Calculated properties

PET-OMAD-S (machine-learned potential) run on monoclinic Ge2SnTeS3 [#8] finished: Voigt–Reuss–Hill shear modulus = 19.50 GPa, E_VRH = 49.27 GPa, highest phonon frequency at q = 0 for the cell used in the calculation = 277.4 cm-1, mixing energy relative to Ge2SnTe4 and Ge2SnS4 in the C2/m structure = 10.48 meV per atom, isotropic Poisson ratio (VRH) = 0.263, longitudinal sound speed in the polycrystalline material = 3.529 km/s
AM05 run on Be4Te3O [P-43m] finished: Voigt–Reuss–Hill shear modulus = 46.87 GPa, E_VRH = 116.5 GPa, C11 = 117.4 GPa, C12 = 54.80 GPa, C44 = 61.41 GPa, isotropic Poisson ratio (VRH) = 0.243